* HfZrTaS6, Br substituting for S (next to 1 Hf and 2 Zr) in a sheet, 1 in 18: r2SCAN+rVV10 (remark: doubtful: the cells may differ in a second way, such as a distortion that only some of them made, so their differences needn't come from the stated change) density of states within about 0.4 eV of the Fermi energy 0.356 states/eV per atom
* Mg5Rh6Bi (space group No. 12), neutral magnesium monovacancy (site 2 of 3), cell size N_atoms = 36: vdW-DF-C09 density of states within about 0.4 eV of the Fermi energy 0.514 states/eV per atom
* SrCaAuAl (space group No. 38), neutral calcium monovacancy, cell size N_atoms = 24: DFT (r2SCAN) density of states within about 0.4 eV of the Fermi energy 0.699 states/eV per atom
* PdPtSb2 (space group No. 164), tin on the antimony site, 1 out of 18: DFT (r2SCAN) density of states within about 0.4 eV of the Fermi energy 0.482 states/eV per atom
* Co3GaAl3 (space group No. 166): HISS density of states within about 0.4 eV of the Fermi energy 0.285 states/eV per atom, spin polarisation in the vicinity of the Fermi level -2.05 %, maximum local spin moment 0.993 μ_B
* Nb4WSi3 (space group No. 140): hybrid DFT (HSE06) density of states within about 0.4 eV of the Fermi energy 0.454 states/eV per atom
* MgPd9Zn2 (space group No. 123), aluminum on the zinc site, 1 out of 8: DFT-PBEsol density of states within about 0.4 eV of the Fermi energy 0.850 states/eV per atom
* SrPt2CuSi2 (space group No. 164), germanium on the silicon site, 1 out of 8: DFT (r2SCAN) density of states within about 0.4 eV of the Fermi energy 0.316 states/eV per atom
* W3VS7Te (space group P3m1), neutral W vacancy (site 3 of 3), 36-atom cell: DFT (LDA) density of states within about 0.4 eV of the Fermi energy 0.291 states/eV per atom, spin polarisation in the vicinity of the Fermi level -11.23 %, net spin magnetic moment per cell 2.32 μ_B, maximum local spin moment 0.596 μ_B
* Ti2W2AlC3 (space group P63mc), B substituting for C (site 1 of 3), 16.7% B: hybrid DFT (HSE06) density of states within about 0.4 eV of the Fermi energy 0.175 states/eV per atom
* Pt2AuAg8 (space group C2/m): r2SCAN+rVV10 density of states within about 0.4 eV of the Fermi energy 0.308 states/eV per atom
* Ta7Nb7V7C13P (space group No. 146): DFT (LDA) density of states within about 0.4 eV of the Fermi energy 0.492 states/eV per atom
* BaMg (space group No. 51): DFT-PBEsol density of states within about 0.4 eV of the Fermi energy 0.990 states/eV per atom, G_Hill 10.28 GPa, Hill Young's modulus EH 25.90 GPa, Voigt-Reuss-Hill Poisson ratio ν_VRH 0.260, isotropic aggregate VP 3.046 km/s, transverse sound velocity vt of the polycrystalline aggregate 1.735 km/s
* TaW3S2Se6 (space group No. 6), neutral selenium-on-tungsten antisite defect (site 2 of 3), cell size N_atoms = 24: rVV10 density of states within about 0.4 eV of the Fermi energy 0.218 states/eV per atom
* MnPtNi2N (space group No. 123): DFT-PBEsol (remark: doubtful: it relaxed to a cell whose proportions differ from the given one's by over 8%) density of states within about 0.4 eV of the Fermi energy 1.000 states/eV per atom, maximum local spin moment 2.671 μ_B
* Ir5RhAl6 (space group No. 65), neutral rhodium-on-iridium antisite defect (site 2 of 3), cell size N_atoms = 36: DFT-PBEsol density of states within about 0.4 eV of the Fermi energy 0.310 states/eV per atom
* B2 nickel monoaluminide: hybrid DFT (HSE06) density of states within about 0.4 eV of the Fermi energy 0.288 states/eV per atom
* Nb7AlB6 (space group No. 2), far configuration: N12 density of states within about 0.4 eV of the Fermi energy 0.272 states/eV per atom
* Sc2ZnGa (space group P4/mmm): DFT (LDA) density of states within about 0.4 eV of the Fermi energy 0.683 states/eV per atom
* Sc3Ru2Au (space group No. 123), neutral gold-on-ruthenium antisite defect, cell size N_atoms = 24: hybrid DFT (HSE06) density of states within about 0.4 eV of the Fermi energy 0.365 states/eV per atom
* In3AlN3As (space group No. 156), neutral nitrogen monovacancy (site 3 of 3), cell size N_atoms = 32: HSEsol density of states within about 0.4 eV of the Fermi energy 0.110 states/eV per atom
* 1T-silicon ditelluride: DFT (r2SCAN) (remark: doubtful) density of states within about 0.4 eV of the Fermi energy 0.348 states/eV per atom
* PtNi2Sn4 (space group No. 166), neutral tin monovacancy (10-fold site), cell size N_atoms = 28: HISS density of states within about 0.4 eV of the Fermi energy 0.286 states/eV per atom
* La7In (space group No. 225), neutral indium monovacancy, cell size N_atoms = 32: DFT-PBEsol density of states within about 0.4 eV of the Fermi energy 1.328 states/eV per atom
* Ba2GaSn6 (space group No. 225): LDA (VWN) density of states within about 0.4 eV of the Fermi energy 0.524 states/eV per atom
* NbNiSn (space group No. 194), neutral nickel monovacancy, cell size N_atoms = 36: hybrid DFT (HSE06) density of states within about 0.4 eV of the Fermi energy 0.479 states/eV per atom
* ordered ScAs0.5Sb0.5 (space group No. 166): DFT (LDA) density of states within about 0.4 eV of the Fermi energy 0.222 states/eV per atom
* Hf3ZrN (space group No. 221), carbon on the nitrogen site, 1 out of 8: optB88-vdW density of states within about 0.4 eV of the Fermi energy 0.862 states/eV per atom
* MgPtTe (space group No. 216), neutral magnesium monovacancy, cell size N_atoms = 24: DFT-PBEsol density of states within about 0.4 eV of the Fermi energy 0.190 states/eV per atom
* Ti2In (space group No. 194), neutral oxygen interstitial defect, cell size N_atoms = 36: DFT (r2SCAN) density of states within about 0.4 eV of the Fermi energy 1.056 states/eV per atom
* Nb3Au2 (space group No. 139), antimony on the gold site, 1 out of 10: vdW-DF-cx density of states within about 0.4 eV of the Fermi energy 0.622 states/eV per atom
* IrIn5 (space group I4/mcm), neutral In vacancy (9-fold site), 24-atom cell: DFT (LDA) density of states within about 0.4 eV of the Fermi energy 0.382 states/eV per atom